We ran MEAM (force field) on Fe4Pt5 [I4/mmm] (remark: without LO-TO splitting) and found that its highest optical phonon frequency at Γ is 211 cm^-1.

When Ba2NiZn [R3m] is calculated with DFT (PBEsol) (remark: without LO-TO splitting), the highest optical phonon frequency at Γ is 170 cm^-1.

When orthorhombic NiIrGe₂ [Pmc2₁] is calculated with DFT (PBEsol) (remark: without LO-TO splitting), the highest optical phonon frequency at Γ is 274 cm^-1.

We ran DFT (PBEsol) on tetragonal Al₂CuNiRu [I4mm] (remark: without LO-TO splitting) and found that its highest optical phonon frequency at Γ is 333 cm^-1.

When tetragonal La₂SrS₂F₄ [I4/mmm] is calculated with SevenNet-l3i5 (machine-learned potential) (remark: without LO-TO splitting), the highest optical phonon frequency at Γ is 355 cm^-1.

We ran PET-OMat-S (machine-learned potential) on tetragonal In₂TaTi₃ [P4/mmm] (remark: without LO-TO splitting) and found that its highest optical phonon frequency at Γ is 241 cm^-1.

When tetragonal Ga₂AgSc₂ [P4/mbm] is calculated with MACE-MPA-0 (machine-learned potential) (remark: without LO-TO splitting), the highest optical phonon frequency at Γ is 231 cm^-1.

We ran DFT (PBEsol) on RhPt5Pd4 [P4/mmm] (remark: without LO-TO splitting) and found that its highest optical phonon frequency at Γ is 220 cm^-1.

We ran DFT (PBEsol) on orthorhombic Al₂In₃N₂P₃ [Imm2] (remark: without LO-TO splitting) and found that its highest optical phonon frequency at Γ is 500 cm^-1.

We ran DFT (PBEsol) on Ca3Ag2F8 [P2/m] (remark: without LO-TO splitting) and found that its highest optical phonon frequency at Γ is 404 cm^-1.

When tetragonal Sn₂YMg [I4/mmm] is calculated with DFT (PBEsol) (remark: without LO-TO splitting), the highest optical phonon frequency at Γ is 231 cm^-1.

We ran PET-OMat-S (machine-learned potential) on monoclinic GaEu [C2/m] (remark: without LO-TO splitting) and found that its highest optical phonon frequency at Γ is 156 cm^-1.

When orthorhombic RuMo₂Nb₃ [Cmmm] is calculated with PET-OMat-S (machine-learned potential) (remark: without LO-TO splitting), the highest optical phonon frequency at Γ is 262 cm^-1.

When orthorhombic Cu₃Au₂ [Immm] is calculated with DFT (PBEsol) (remark: without LO-TO splitting), the highest optical phonon frequency at Γ is 230 cm^-1.

We ran SevenNet-l3i5 (machine-learned potential) on monoclinic Cu₅NiPt₄ [C2/m] (remark: without LO-TO splitting) and found that its highest optical phonon frequency at Γ is 219 cm^-1.

We ran DFT (PBEsol) on monoclinic Nb₃Ta₈ [C2/m] (remark: without LO-TO splitting) and found that its highest optical phonon frequency at Γ is 186 cm^-1.

When WMo2Cr [P4/mmm] is calculated with DFT (PBEsol) (remark: without LO-TO splitting), the highest optical phonon frequency at Γ is 262 cm^-1.

When monoclinic Sn₂GaIn₆ [C2/m] is calculated with DFT (PBEsol) (remark: without LO-TO splitting), the highest optical phonon frequency at Γ is 129 cm^-1.

We ran DFT (PBEsol) on Ni6Zn2N [Fm-3m] (remark: without LO-TO splitting) and found that its highest optical phonon frequency at Γ is 636 cm^-1.

When tetragonal Al₅In [P4/mmm] is calculated with GAM (remark: without LO-TO splitting), the highest optical phonon frequency at Γ is 373 cm^-1.

We ran PET-MAD-S 1.6 (machine-learned potential) on monoclinic BiSb₃Te₆ [P2₁/m] (remark: without LO-TO splitting) and found that its highest optical phonon frequency at Γ is 173 cm^-1.

When tetragonal NiGe₄ [P4/nbm] is calculated with SevenNet-0 (machine-learned potential) (remark: without LO-TO splitting), the highest optical phonon frequency at Γ is 224 cm^-1.

When Ca4Mg5Sc [P4/mmm] is calculated with MACE-MPA-0 (machine-learned potential) (remark: without LO-TO splitting), the highest optical phonon frequency at Γ is 209 cm^-1.

We ran DFT (PBEsol) on orthorhombic Bi₃La₇N₂ [Cmmm] (remark: without LO-TO splitting) and found that its highest optical phonon frequency at Γ is 365 cm^-1.